Simulation summary

Within SCAN, YGa3 in Pm-3m is found to have a V/N of 19.0 Å³ per atom.
InGaS2 in P-3m1 (+1.5% biaxial strain in the (0001) plane) was studied in PBE+D3, where its V/N equals 24.8 Å³ per atom.